Computed values

formula  system  functional  remark  equilibrium defect charge for any Fermi-level position in the band gap of 4H-SiC [e]
polar-face SiO2/4H-SiC structure with one Si atom near the interface replaced by C  interface 1: SiO2 on the (0001) Si-polar face of 4H-SiC, site 3.2 Å into the 4H-SiC, 4 C neighbours  HISS  one site in one model; shallow levels aren't counted  0.00